Simulation summary

When the reaction GeH3SiH3(g) + H* → GeH3* + SiH4(g) (exchange with a surface group; the molecule's Ge atom gives one of its own H atoms to the leaving group, and takes the surface's) at a surface Ge atom on H/Ge(111) (1.25 nm² slab cell) is calculated with RPBE//r2SCAN+rVV10 (remark: not checked against measurements), the forward reaction barrier from the adsorbed state is 1.40 eV, the ΔE‡ measured from the infinitely separated reactants is 1.59 eV, the reverse activation barrier measured from the adsorbed final state is 1.68 eV and the ΔE‡_overall, largest rise from any state to a subsequent one, desorption step included is 1.59 eV.